First-principles data

r²SCAN+rVV10 predicts that nickel-site aluminum (AlNi) in L12 Ni3Fe [Pm-3m] (site fraction 1/24) (remark: doubtful) has a net μ_spin per cell of 40.27 μB.
r2SCAN gives germanium-site gallium (GaGe) (site 2 of 2) in HfZrGe2O8 [Pm] (site fraction 1/8) (remark: doubtful) a net μ_spin per cell of 0.369 μB and a max. atomic spin moment m_s of 0.027 μB.